Simulation summary

[r²SCAN] Hf2ZnSi (space group P21/m): unscreened plasma energy of free electrons = 4.14 eV, least unscreened plasma energy over polarisations = 2.70 eV, lowest plasmon = 17.55 eV, sunlight absorbed by an opaque piece = 49 %, daylight through a 10 nm film = 32 %, width of hyperbolic range = 0.00 eV
[r²SCAN] MgPt4Cu3 (space group Pmma): unscreened plasma energy of free electrons = 5.03 eV, least unscreened plasma energy over polarisations = 4.83 eV, plasmonic quality −ε1/ε2 at 633 nm = 0.38, sunlight absorbed by an opaque piece = 34 %, daylight through a 10 nm film = 24 %, width of hyperbolic range = 0.00 eV
[r²SCAN] Ru3AlSi2 (space group P4/mmm): unscreened plasma energy of free electrons = 6.25 eV, least unscreened plasma energy over polarisations = 6.01 eV, lowest plasmon = 1.60 eV, width of clear window above plasmon = 0.00 eV, sunlight absorbed by an opaque piece = 46 %, daylight through a 10 nm film = 42 %
[r²SCAN] Ca2ScAu2 (space group P4/mbm): unscreened plasma energy of free electrons = 2.70 eV, least unscreened plasma energy over polarisations = 2.48 eV, lowest plasmon = 3.98 eV, width of clear window above plasmon = 0.00 eV, plasmonic quality −ε1/ε2 at 633 nm = 0.61, sunlight absorbed by an opaque piece = 36 %
[r²SCAN] Hf3Zr4 (space group P63/m): unscreened plasma energy of free electrons = 3.64 eV, least unscreened plasma energy over polarisations = 3.43 eV, lowest plasmon = 9.60 eV, plasmonic quality −ε1/ε2 at 633 nm = 0.04, sunlight absorbed by an opaque piece = 39 %, daylight through a 10 nm film = 16 %
[r²SCAN] Zr2IrSi2 (space group P4/mbm): unscreened plasma energy of free electrons = 2.29 eV, least unscreened plasma energy over polarisations = 1.74 eV, lowest plasmon = 19.32 eV, sunlight absorbed by an opaque piece = 51 %, daylight through a 10 nm film = 19 %, width of hyperbolic range = 0.10 eV
[r²SCAN] RuRh6Pd (space group P4/mmm): unscreened plasma energy of free electrons = 7.13 eV, least unscreened plasma energy over polarisations = 6.13 eV, lowest plasmon = 9.03 eV, plasmonic quality −ε1/ε2 at 633 nm = 1.1, sunlight absorbed by an opaque piece = 17 %, daylight through a 10 nm film = 10 %
[r²SCAN] Sc2Ir3Ga (space group P63/mmc): unscreened plasma energy of free electrons = 2.82 eV, least unscreened plasma energy over polarisations = 2.62 eV, lowest plasmon = 15.84 eV, sunlight absorbed by an opaque piece = 40 %, daylight through a 10 nm film = 24 %, width of hyperbolic range = 0.00 eV
[r²SCAN] LaCoGeSi2 (space group I4mm): unscreened plasma energy of free electrons = 3.47 eV, least unscreened plasma energy over polarisations = 3.17 eV, lowest plasmon = 15.94 eV, sunlight absorbed by an opaque piece = 44 %, daylight through a 10 nm film = 19 %, width of hyperbolic range = 0.00 eV
[r²SCAN] BaCu4Si2 (space group I4/mcm): unscreened plasma energy of free electrons = 4.74 eV, least unscreened plasma energy over polarisations = 4.45 eV, lowest plasmon = 1.53 eV, width of clear window above plasmon = 0.00 eV, sunlight absorbed by an opaque piece = 47 %, daylight through a 10 nm film = 37 %
[r²SCAN] Y6C2O2N (space group C2/m): unscreened plasma energy of free electrons = 2.79 eV, least unscreened plasma energy over polarisations = 2.60 eV, lowest plasmon = 12.03 eV, sunlight absorbed by an opaque piece = 67 %, daylight through a 10 nm film = 54 %, width of hyperbolic range = 0.00 eV
[r²SCAN] ZnInGaSn (space group F-43m): unscreened plasma energy of free electrons = 9.89 eV, lowest plasmon = 12.43 eV, plasmonic quality −ε1/ε2 at 633 nm = 3.4, sunlight absorbed by an opaque piece = 8 %, daylight through a 10 nm film = 11 %, mean interband ε2 from 800 to 2500 nm = 73
[r²SCAN] Zr2Ru5ZnSi2 (space group P4/mbm): unscreened plasma energy of free electrons = 2.77 eV, least unscreened plasma energy over polarisations = 2.10 eV, lowest plasmon = 20.68 eV, sunlight absorbed by an opaque piece = 48 %, daylight through a 10 nm film = 19 %, width of hyperbolic range = 0.00 eV
[r²SCAN] Y2ScIn3 (space group P4/mmm): unscreened plasma energy of free electrons = 3.34 eV, least unscreened plasma energy over polarisations = 2.52 eV, lowest plasmon = 12.55 eV, plasmonic quality −ε1/ε2 at 633 nm = 0.15, sunlight absorbed by an opaque piece = 41 %, daylight through a 10 nm film = 21 %
[r²SCAN] LaY5In6 (space group Immm): unscreened plasma energy of free electrons = 3.35 eV, least unscreened plasma energy over polarisations = 3.10 eV, lowest plasmon = 12.29 eV, plasmonic quality −ε1/ε2 at 633 nm = 0.16, sunlight absorbed by an opaque piece = 39 %, daylight through a 10 nm film = 18 %
[r²SCAN] Sr2Pt3AgSb4 (space group P-4m2): unscreened plasma energy of free electrons = 4.05 eV, least unscreened plasma energy over polarisations = 3.24 eV, lowest plasmon = 13.50 eV, plasmonic quality −ε1/ε2 at 633 nm = 0.39, sunlight absorbed by an opaque piece = 44 %, daylight through a 10 nm film = 47 %
[r²SCAN] Ag2ZnAl (space group P2/m): unscreened plasma energy of free electrons = 7.96 eV, least unscreened plasma energy over polarisations = 7.85 eV, lowest plasmon = 9.94 eV, plasmonic quality −ε1/ε2 at 633 nm = 0.86, sunlight absorbed by an opaque piece = 22 %, daylight through a 10 nm film = 20 %
[r²SCAN] LaAg4 (space group I4/mmm): unscreened plasma energy of free electrons = 4.84 eV, least unscreened plasma energy over polarisations = 4.39 eV, lowest plasmon = 9.46 eV, plasmonic quality −ε1/ε2 at 633 nm = 1.2, sunlight absorbed by an opaque piece = 35 %, daylight through a 10 nm film = 45 %
[r²SCAN] RhZn2Ge2 (space group C2/m): unscreened plasma energy of free electrons = 4.77 eV, least unscreened plasma energy over polarisations = 3.32 eV, lowest plasmon = 16.92 eV, plasmonic quality −ε1/ε2 at 633 nm = 0.09, sunlight absorbed by an opaque piece = 36 %, daylight through a 10 nm film = 18 %
[r²SCAN] EuPd2Cu3 (space group P6/mmm): unscreened plasma energy of free electrons = 4.55 eV, least unscreened plasma energy over polarisations = 4.43 eV, plasmonic quality −ε1/ε2 at 633 nm = 0.41, sunlight absorbed by an opaque piece = 38 %, daylight through a 10 nm film = 32 %, width of hyperbolic range = 0.00 eV
[r²SCAN] BaCoAl4 (space group Pmma): unscreened plasma energy of free electrons = 3.11 eV, least unscreened plasma energy over polarisations = 2.61 eV, lowest plasmon = 12.44 eV, sunlight absorbed by an opaque piece = 48 %, daylight through a 10 nm film = 23 %, width of hyperbolic range = 0.00 eV
[r²SCAN] rock-salt TiC (space group Fm-3m): unscreened plasma energy of free electrons = 3.82 eV, lowest plasmon = 11.97 eV, sunlight absorbed by an opaque piece = 49 %, daylight through a 10 nm film = 26 %, mean interband ε2 from 800 to 2500 nm = 26
[r²SCAN] MnNiRuGe (space group F-43m): unscreened plasma energy of free electrons = 4.65 eV, lowest plasmon = 19.37 eV, sunlight absorbed by an opaque piece = 49 %, daylight through a 10 nm film = 22 %, mean interband ε2 from 800 to 2500 nm = 15
[r²SCAN] Sc6Ge2PS3 (space group C2/m): unscreened plasma energy of free electrons = 3.42 eV, least unscreened plasma energy over polarisations = 3.27 eV, lowest plasmon = 17.99 eV, sunlight absorbed by an opaque piece = 58 %, daylight through a 10 nm film = 36 %, width of hyperbolic range = 0.00 eV